Computed values

Calculations on Cu2In2SSe4Zn in Cm with SCAN+rVV10 (remark: doubtful: it includes the strain energy of another functional's geometry) yield an energy of mixing from Cu2ZnIn2S5 and Cu2ZnIn2Se5 in the Cm structure of 0.295 meV/atom.